First-principles data

At the r²SCAN level, rhombohedral Ba7Ga2Bi6 (space group R3) shows a calculated minimum direct energy gap of 0.94 eV.